Computed values

orthorhombic HfAu<sub>4</sub>Zn<sub>3</sub> (Cmmm, no. 65) / SCAN / density of states within about 0.4 eV of the Fermi level: 0.372 states/eV per atom
Mg2BN2Br, (010) film, about 10 Å thick, with P for the outermost B / PBEsol / mean distance to the nearest neighbour: 1.820 Å / height between the outermost atoms: 9.628 Å / distance from a replaced site to the nearest atom of the rest of the film: 1.601 Å
orthorhombic Ti<sub>2</sub>Sn (Cmcm, no. 63) / r²SCAN / density of states within about 0.4 eV of the Fermi level: 1.028 states/eV per atom
tetragonal La<sub>2</sub>RhAu<sub>3</sub>Zn<sub>4</sub> (P-4m2, no. 115), neutral Zn on the Au site (Zn<sub>Au</sub>) (4-fold site), simulation box of 30 atoms / PBEsol / density of states within about 0.4 eV of the Fermi level: 0.596 states/eV per atom
CuAgAl2S2Te2 (P1) / HSE06 / mean distance from Ag to its 4 nearest neighbours: 2.666 Å
AuAlS2 (C2/c), (001) surface, 8.8 Å film / HSE06 / mean distance to the nearest neighbour: 2.303 Å / distance between the film's outermost nuclei: 7.416 Å / shortest distance between two atoms: 2.268 Å
alpha-germanium nitride, Ge-site Cr (Cr<sub>Ge</sub>) (site 2 of 2), 1 of 12 replaced / HSE06 / calculated widest gap near the Fermi level: 2.764 eV / calculated gap between filled and empty levels: 2.764 eV / net spin moment of the cell: 2 μB / largest spin moment on one atom: 1.685 μB
monoclinic MgZn<sub>2</sub> (C2/c, no. 15), (001) face, 7.2 Å thick film / LDA / work function: 4.06 eV
hexagonal Zr<sub>2</sub>N<sub>2</sub>Te (P6<sub>3</sub>/mmc, no. 194), Te-site Cl (Cl<sub>Te</sub>), 1 of 6 replaced / HSEsol / density of states within about 0.4 eV of the Fermi level: 0.083 states/eV per atom
rhombohedral Cd<sub>5</sub>Se<sub>3</sub>Te<sub>2</sub> (R3m, no. 160), (010) face, 6.6 Å thick film / AM05 / electron affinity: 3.71 eV
SrNa2S2 (P-3m1) / BEEF-vdW / volume: 25.3 Å³ per atom
monoclinic Pb<sub>4</sub>Cd<sub>3</sub>S<sub>7</sub> (Cm, no. 8), neutral Cd on the Pb site (Cd<sub>Pb</sub>) (site 3 of 4), 42-site supercell, all Δμ = 0 relative to the elemental phases / HSE06 (remark: doubtful: it includes the strain energy of another functional's geometry) / formation energy: -0.10 eV
Mg2Au9Ag (P4/mmm), Cd substituting for Mg, 1 in 4 / r²SCAN+rVV10 / density of states within about 0.4 eV of the Fermi level: 0.272 states/eV per atom
monoclinic Sn<sub>3</sub>S<sub>4</sub>Se<sub>2</sub> (C2/m, no. 12), two-dimensional crystal, thickness of 2 layers / HSE06@PBE / electron affinity: 4.99 eV
tetragonal Sc<sub>4</sub>MoAl<sub>3</sub> (I4/mmm, no. 139), neutral Al vacancy (V<sub>Al</sub>) (8-fold site), simulation box of 32 atoms / HSE06 / density of states within about 0.4 eV of the Fermi level: 0.413 states/eV per atom
CaSn2Sb (P4/mmm), neutral O interstitial, 32-atom cell / r²SCAN / density of states within about 0.4 eV of the Fermi level: 0.442 states/eV per atom
monoclinic Ca<sub>2</sub>ScCu<sub>9</sub> (C2/m, no. 12) / vdW-DF2 (remark: doubtful: it includes the strain energy of another functional's geometry) / formation energy: -0.14 eV per atom
C38-type manganese aluminum germanide, Al-site Li (Li<sub>Al</sub>), 1 of 8 replaced / PBEsol / substitution energy: -0.04 eV
trigonal Fe<sub>2</sub>Si<sub>3</sub> (P-3m1, no. 164), Fe-site Al (Al<sub>Fe</sub>), 1 of 18 replaced / LDA / density of states within about 0.4 eV of the Fermi level: 0.531 states/eV per atom
cubic MgMnRhPt (F-43m, no. 216) / PBEsol+SOC / density of states within about 0.2 eV of the Fermi level: 0.495 states/eV per atom / largest spin moment on one atom: 3.537 μB / largest orbital moment on one atom, in size: 0.034 μB
hexagonal Hf<sub>2</sub>InN (P6<sub>3</sub>/mmc, no. 194), Hf-site Zr (Zr<sub>Hf</sub>), 1 of 16 replaced / vdW-DF2 (remark: doubtful: it includes the strain energy of another functional's geometry) / substitution energy: -0.24 eV
trigonal Co<sub>4</sub>Pd<sub>3</sub>Ni<sub>3</sub> (P3m1, no. 156), Pd-site Zn (Zn<sub>Pd</sub>) (site 3 of 3), 11.1% Zn doping / GAM / density of states within about 0.4 eV of the Fermi level: 1.122 states/eV per atom / spin polarisation near the Fermi level: -72.53 % / largest spin moment on one atom: 1.975 μB
tetragonal Pd<sub>2</sub>In<sub>3</sub> (P4/mbm, no. 127), (100) face, 7.3 Å thick film / r²SCAN / mean distance to the nearest neighbour: 2.708 Å / distance between the film's outermost nuclei: 5.955 Å / shortest distance between two atoms: 2.679 Å
hcp Ni (P63/mmc), (11-20) surface, 3.7 Å film / PBEsol (remark: doubtful) / density of states within about 0.2 eV of the Fermi level: 1.724 states/eV per atom